Calculated properties

Calculations on the reaction O-H* + InCl3 → O-InCl2* + HCl (first ligand exchange) on α-cristobalite SiO2(101) slab with 4.9 single Si–OH groups per square nanometer of surface (1.63 nm² surface cell) with transition-state theory on rev-vdW-DF2//r2SCAN+rVV10 (remark: r2SCAN+rVV10 missed its lab check on barriers; the products lie above the transition state) yield a log10 of the rate of crossing the barrier in s⁻¹ (from the gas at 1 Torr, per free site, 400 °C) of 4.1, a log10 of the rate constant of crossing the barrier in s⁻¹ (from the adsorbed state, 100 °C) of 4.1, a log10 of the rate constant of crossing the barrier in s⁻¹ (from the adsorbed state, 200 °C) of 5.8, a log10 of the rate constant of crossing the barrier in s⁻¹ (from the adsorbed state, 300 °C) of 6.9 and a log10 of the rate constant of crossing the barrier in s⁻¹ (from the adsorbed state, 400 °C) of 7.6.
With transition-state theory on HSE06-D3(BJ)//r2SCAN+rVV10, we obtain for the etch step (*Ge)(*GeH)2GeH + HF(g) → (*Ge)(*GeH)GeHF + *GeH2 (HF breaking the Ge-Ge chain bond) on Ge(110), with one H on each top Ge atom (1.36 nm² cell) (remark: r2SCAN+rVV10 missed its lab check on barriers) a log10 of the rate of crossing the barrier in s⁻¹ (from the gas at 1 Torr, per free site, 25 °C) of -28.3, a log10 of the rate of crossing the barrier in s⁻¹ (from the gas at 1 Torr, per free site, 250 °C) of -14.7, a log10 of the rate of crossing the barrier in s⁻¹ (from the gas at 1 Torr, per free site, 600 °C) of -7.4 and a log10 of the rate constant of crossing the barrier in s⁻¹ (from the adsorbed state, 25 °C) of -21.4.
With transition-state theory on HSE06-D3(BJ)//r2SCAN+rVV10 with a CCSD(T) cluster correction, we obtain for the etch step (*Si)2(*SiF)Si• + HBr(g) → (*Si)2(*SiF)SiBr + H(g) (the dangling bond taking Br from HBr) on silicon (100)-(2×1) with a single fluorine on each dimer atom (surface unit cell of 1.18 nm²) (remark: this method missed its lab check on barriers; semilocal DFT tends to lower or remove radicals' barriers) a log10 of the rate of crossing the barrier in s⁻¹ (from the gas at 1 Torr, per free site, 25 °C) of -3.9, a log10 of the rate of crossing the barrier in s⁻¹ (from the gas at 1 Torr, per free site, 250 °C) of -0.5, a log10 of the rate of crossing the barrier in s⁻¹ (from the gas at 1 Torr, per free site, 600 °C) of 1.6, a log10 of the rate constant of crossing the barrier in s⁻¹ (from the adsorbed state, 25 °C) of 1.3, a log10 of the rate constant of crossing the barrier in s⁻¹ (from the adsorbed state, 250 °C) of 6.5 and a log10 of the rate constant of crossing the barrier in s⁻¹ (from the adsorbed state, 600 °C) of 9.3.
With transition-state theory on RPBE//r2SCAN+rVV10, we obtain for the etch step (*Ge)(*GeCl)(*Si)SiCl + HCl(g) → (*GeCl)(*Si)SiCl2 + *GeH (HCl breaking the Si-Ge back bond) on Cl-terminated Si0.5Ge0.5(100)-(2×1) surface with one Cl per dimer atom (surface unit cell of 1.22 nm²) (remark: r2SCAN+rVV10 missed its lab check on barriers; one random arrangement of the alloy) a log10 of the rate of crossing the barrier in s⁻¹ (from the gas at 1 Torr, per free site, 25 °C) of -34.3, a log10 of the rate of crossing the barrier in s⁻¹ (from the gas at 1 Torr, per free site, 250 °C) of -18.4 and a log10 of the rate of crossing the barrier in s⁻¹ (from the gas at 1 Torr, per free site, 600 °C) of -9.8.
With transition-state theory on HSE06-D3(BJ)//r2SCAN+rVV10, we obtain for the reaction SiH2Cl2(g) → SiH2Cl* + Cl* (dissociative adsorption; SiH2Cl goes to the Sn atom and Cl to the Si atom) at the two atoms of one dimer (bare Si and bare Sn) on H/Si(001)-(2×1), H-covered everywhere but the reaction site (surface cell area 2.36 nm²) (remark: r2SCAN+rVV10 missed its lab check on barriers; a barrierless path may exist) a log10 of the rate of crossing the barrier in s⁻¹ (from the gas at 1 Torr, per free site, 400 °C) of 1.8, a log10 of the rate of crossing the barrier in s⁻¹ (from the gas at 1 Torr, per free site, 600 °C) of 1.8, a log10 of the rate of crossing the barrier in s⁻¹ (from the gas at 1 Torr, per free site, 800 °C) of 1.8, a log10 of the rate of crossing the barrier in s⁻¹ (from the gas at 1 Torr, per free site, 1000 °C) of 1.8, a log10 of the rate constant of crossing the barrier in s⁻¹ (from the adsorbed state, 400 °C) of 9.0 and a log10 of the rate constant of crossing the barrier in s⁻¹ (from the adsorbed state, 600 °C) of 9.7.
With transition-state theory on HSE06-D3(BJ)//r2SCAN+rVV10, we obtain for the reaction SiCl4(g) → SiCl3* + Cl* (dissociative adsorption; SiCl3 goes to the C atom and Cl to the Si atom) at an atom of a step's edge and a top atom bonded to it (bare Si and bare C) on 4H-polytype SiC, (000-1) surface with bilayer steps, remaining dangling bonds terminated by H (surface cell area 2.62 nm²) (remark: r2SCAN+rVV10 missed its lab check on barriers) a log10 of the rate of crossing the barrier in s⁻¹ (from the gas at 1 Torr, per free site, 1100 °C) of 3.1, a log10 of the rate of crossing the barrier in s⁻¹ (from the gas at 1 Torr, per free site, 1350 °C) of 3.0, a log10 of the rate of crossing the barrier in s⁻¹ (from the gas at 1 Torr, per free site, 1600 °C) of 2.9, a log10 of the rate constant of crossing the barrier in s⁻¹ (from the adsorbed state, 1100 °C) of 11.6, a log10 of the rate constant of crossing the barrier in s⁻¹ (from the adsorbed state, 1350 °C) of 11.6 and a log10 of the rate constant of crossing the barrier in s⁻¹ (from the adsorbed state, 1600 °C) of 11.7.
With transition-state theory on HSE06-D3(BJ)//r2SCAN+rVV10 with a ωB97M-V cluster correction, we obtain for the etch step (*N)2SiF2 + HF(g) → (*N)SiF3 + *NH (HF breaking the Si-N back bond; once the site has reacted with 1 HF; the site also has a dative bond to *NH2) on (0001)-oriented β-Si3N4 capped with F and NH at respective areal densities of 6.0 and 6.0 per nm² (1.50 nm² supercell) (remark: r2SCAN+rVV10 missed its lab check on barriers) a log10 of the rate of crossing the barrier in s⁻¹ (from the gas at 1 Torr, per free site, 25 °C) of -9.7, a log10 of the rate of crossing the barrier in s⁻¹ (from the gas at 1 Torr, per free site, 250 °C) of -4.6 and a log10 of the rate of crossing the barrier in s⁻¹ (from the gas at 1 Torr, per free site, 600 °C) of -1.8.
With transition-state theory on r2SCAN+rVV10, we obtain for the reaction SiHCl3(g) → SiHCl2* + Cl* (dissociative adsorption) at the two atoms of one dimer (bare Si and bare Si) on pseudomorphic Si0.25Ge0.75(001)-2×1 on the Si lattice (−3.0% strain), with co-adsorbed H on sites surrounding the reaction site (surface cell area 2.36 nm²) (remark: this method missed its lab check on barriers; a barrierless path may exist; one random arrangement of the alloy) a log10 of the rate of crossing the barrier in s⁻¹ (from the gas at 1 Torr, per free site, 300 °C) of 1.9, a log10 of the rate of crossing the barrier in s⁻¹ (from the gas at 1 Torr, per free site, 400 °C) of 1.8, a log10 of the rate of crossing the barrier in s⁻¹ (from the gas at 1 Torr, per free site, 500 °C) of 1.7, a log10 of the rate constant of crossing the barrier in s⁻¹ (from the adsorbed state, 300 °C) of 9.8, a log10 of the rate constant of crossing the barrier in s⁻¹ (from the adsorbed state, 400 °C) of 10.1 and a log10 of the rate constant of crossing the barrier in s⁻¹ (from the adsorbed state, 500 °C) of 10.3.
Calculations on the ligand transfer F* + SiCl2(CH3)2 → Cl* + SiFCl(CH3)2, which hands Cl to a top Zr atom (originally bonded to 6 F) on β-ZrF4(100) (1.54 nm² cell) with transition-state theory on ωB97M-V//r2SCAN+rVV10 (remark: r2SCAN+rVV10 missed its lab check on barriers) yield a log10 of the rate of crossing the barrier in s⁻¹ (from the gas at 1 Torr, per free site, 150 °C) of -2.9, a log10 of the rate of crossing the barrier in s⁻¹ (from the gas at 1 Torr, per free site, 250 °C) of -2.4, a log10 of the rate of crossing the barrier in s⁻¹ (from the gas at 1 Torr, per free site, 350 °C) of -2.0, a log10 of the rate constant of crossing the barrier in s⁻¹ (from the adsorbed state, 150 °C) of -0.6, a log10 of the rate constant of crossing the barrier in s⁻¹ (from the adsorbed state, 250 °C) of 1.8 and a log10 of the rate constant of crossing the barrier in s⁻¹ (from the adsorbed state, 350 °C) of 3.4.
With transition-state theory on r2SCAN+rVV10, we obtain for the ligand transfer F* + Al(CH3)3 → CH3* + AlF(CH3)2, which hands CH3 to a top Sn atom (originally bonded to 6 F) on SnF4(001) (1.65 nm² cell) (remark: this method missed its lab check on barriers; a higher saddle may lie on the way; a lower path may exist) a log10 of the rate of crossing the barrier in s⁻¹ (from the gas at 1 Torr, per free site, 150 °C) of 3.5, a log10 of the rate of crossing the barrier in s⁻¹ (from the gas at 1 Torr, per free site, 250 °C) of 2.6 and a log10 of the rate of crossing the barrier in s⁻¹ (from the gas at 1 Torr, per free site, 350 °C) of 2.1.
With transition-state theory on r2SCAN+rVV10, we obtain for the reaction O-Si(SiCl3)Cl2* + H2O → O-Si(SiCl3)Cl(OH)* + HCl (co-reactant's ligand exchange; following O-H* + Si2Cl6 → O-Si(SiCl3)Cl2* + HCl; the grafted Si is bonded to one O of the surface; SiCl3 = trichlorosilyl) on OH-terminated amorphous InGaZnO4 (6.9 OH/nm²) (surface cell area 1.16 nm²) (remark: this method missed its lab check on barriers; one patch of a glass that a learned potential made) a log10 of the rate of crossing the barrier in s⁻¹ (from the gas at 1 Torr, per free site, 100 °C) of 2.1, a log10 of the rate of crossing the barrier in s⁻¹ (from the gas at 1 Torr, per free site, 200 °C) of 2.1, a log10 of the rate of crossing the barrier in s⁻¹ (from the gas at 1 Torr, per free site, 300 °C) of 2.1, a log10 of the rate of crossing the barrier in s⁻¹ (from the gas at 1 Torr, per free site, 400 °C) of 2.1, a log10 of the rate constant of crossing the barrier in s⁻¹ (from an intermediate, 100 °C) of 0.5 and a log10 of the rate constant of crossing the barrier in s⁻¹ (from an intermediate, 200 °C) of 3.2.